Calculated properties

| Compound | Symmetry | Functional | Result |
|---|---|---|---|
| Y4Bi3Te | I4/mmm | r²SCAN+rVV10 | optical reflectivity R at 450 nm 39 %; optical reflectivity R at 550 nm 39 %; optical reflectivity R at 633 nm 37 %; optical reflectivity R at 650 nm 37 % |
| BaSr4Zn5 | P4/mmm | DFT (r2SCAN) | CIE L* 83; a* coordinate in CIELAB color space 0.00; b* value -1; CIELAB chroma C* 1 |
| La2Mg2Al15 | R-3m, rhombohedral | DFT (r2SCAN) | formation enthalpy -0.20 eV atom⁻¹ |
| Sr2MgSbAs | Cmc21, orthorhombic | r²SCAN+rVV10 | magnitude of the Sb quadrupole coupling constant 159 MHz; highest-frequency Sb NQR line 44.0 MHz; EFG Vzz (As) -6.25 ×10²¹ V/m²; η of the EFG at As 0.42; magnitude of the As quadrupole coupling constant 47.0 MHz; highest-frequency As NQR line 24.2 MHz |
| diopside (calcium magnesium metasilicate) | - | GW (G0W0 from r²SCAN) | calculated direct gap Eg^dir 8.52 eV; QP weight at the VBM 0.81; quasiparticle weight at the conduction band minimum 0.86 |
| Y2Ni4CuGe3 | P-4m2, tetragonal | DFT (r2SCAN) | EFG Vzz (Y) 1.09 ×10²¹ V/m²; η of the EFG at Y 0.62; EFG Vzz (Cu) 2.72 ×10²¹ V/m²; η of the EFG at Cu 0.00; magnitude of the Cu quadrupole coupling constant 14.5 MHz; highest-frequency Cu NQR line 7.23 MHz |
| MoFe14Ga | Cmmm, orthorhombic | DFT (r2SCAN) | ρ × λ (worst axis) 28.4 ×10⁻¹⁶ Ω m²; spin polarization of the current 37 % |
| MgAu8In2 | Immm, orthorhombic | DFT (r2SCAN) | volume-normalized absorption cross section of a small nanosphere in water (400–700 nm) 22 μm²/μm³; volume-normalized absorption cross section of a small nanosphere in water (700–1350 nm) 1.9 μm²/μm³ |
| CsAsP2O8 | R-3, rhombohedral | DFT (r2SCAN) | in-plane (ab) hole effective mass 4.1 mₑ; m*h,∥c 2.9 mₑ |
| Pd2Ag3 | P21/m, monoclinic | DFT (r2SCAN) | Drude plasma energy ħΩ_p 5.33 eV; RMS Fermi velocity 6.70 ×10⁵ m/s; λ × ρ0 12.9 ×10⁻¹⁶ Ω m²; smallest intraband plasma frequency 4.56 eV; ħω_p (max) 6.20 eV; best-axis ρλ 9.11 ×10⁻¹⁶ Ω m² |
| Ca3Mg9Ag2 | Immm, orthorhombic | DFT (r2SCAN) | shortest Mg–Ag distance 2.85 angstrom; smallest magnesium–magnesium separation d_min 2.97 angstrom; shortest Ca–Ag distance 3.14 angstrom; shortest Ca–Mg distance 3.36 angstrom |
| RbCuPaS3 | Cmcm, orthorhombic | r²SCAN+rVV10 | hole effective mass along the a axis 19 mₑ |
| NaTlCl2 | R-3m, rhombohedral | r²SCAN + spin-orbit coupling | hole-band spin splitting 0.00 meV; α (VB spin splitting) 0.00 eV Å; conduction band spin-splitting energy 0.00 meV; spin-splitting coefficient αCB 0.00 eV Å |
| RbPbAsO4 | P21/m, monoclinic | DFT (r2SCAN) | shortest As–O distance 1.68 angstrom; shortest Pb–O distance 2.31 angstrom; shortest Rb–O distance 2.84 angstrom |
| cerium diphosphide | P21/c, monoclinic | DFT (r2SCAN) | average net Bader charge per Ce atom 1.63 e; average net Bader charge per P atom -0.81 e |
| Cs3KMg2F9 | P-3m1, trigonal | DFT (r2SCAN) | 5p orbital population per Cs atom (occupied states) 5.9; Cs 5p-band center vs. EF (occupied states) -4.41 eV; 3p orbital population per K atom (occupied states) 6.0; K 3p-band center vs. EF (occupied states) -9.52 eV; 2p orbital population per F atom (occupied states) 5.8; F 2p-band center vs. EF (occupied states) -1.01 eV |
| MgSe2 | P63/mmc, hexagonal | r²SCAN+rVV10 | in-plane (ab) hole effective mass 0.87 mₑ; m*h,∥c 0.55 mₑ |
| YFeW2O8 | P-1 | r²SCAN+U | energy above hull (E_hull) 32 meV atom⁻¹; mass density 7.37 g/cm³ |
| BaPdPtSn2 | P4/nmm, tetragonal | DFT (r2SCAN) | average net Bader charge per Ba atom 1.30 e; average net Bader charge per Pd atom -0.72 e; average net Bader charge per Pt atom -1.35 e; average net Bader charge per Sn atom 0.39 e |
| Ag3NbS4 | Pmn21, orthorhombic | r²SCAN + spin-orbit coupling | hole-band spin splitting 0.00 meV; α (VB spin splitting) 0.12 eV Å; conduction band spin-splitting energy 0.00 meV |
| Ta2RhGa3 | P63/mmc | DFT (r2SCAN) | orbital-resolved DOS at EF for Ta 5d (eV⁻¹ per Ta atom) 0.87; orbital-resolved DOS at EF for Rh 4d (eV⁻¹ per Rh atom) 0.76; orbital-resolved DOS at EF for Ga 4s (eV⁻¹ per Ga atom) 0.011; orbital-resolved DOS at EF for Ga 4p (eV⁻¹ per Ga atom) 0.12 |
| Cs6Au2H3Cl | C2/m, monoclinic | r²SCAN+rVV10 | energy above hull (E_hull) 26 meV atom⁻¹; cohesive energy Ec 2.34 eV atom⁻¹; mass density 4.86 g/cm³; SOC-corrected formation energy -0.607 eV atom⁻¹ |
| Ca3Pd3Ge2 | Pnma | DFT (r2SCAN) | rigidity modulus 26.1 GPa; Young's modulus 69.2 GPa; Poisson's ratio ν 0.33; mass density 5.69 g/cm³; bulk modulus of elasticity 65.9 GPa; universal anisotropy index A^U 0.13 |
| MgPd4Zn2Ge | P4/mmm, tetragonal | DFT (r2SCAN) | V/N 14.6 Å3/atom |